First-principles data

r²SCAN run on Mo₂IrPt in Pmm2, #25 finished: average volume per atom = 15 A^3/atom
r²SCAN run on Ac₃Ga₆O₁₄ in P321, #150 finished: calculated bandgap = 0.0 eV